Simulation summary

Hf on Si's site next to Hf on Si's site in α-quartz SiO2 (P3221) (in its lowest form at each charge) was studied in DFT (r2SCAN) (remark: not checked against measurements), where its defect relaxation volume in charge state -1 at E$_F$ = E$_{VBM}$ equals 46.3 Å3 and its Ω$_{rel}$ for q = -1 with E$_F$ at the conduction-band minimum equals 31.4 Å3.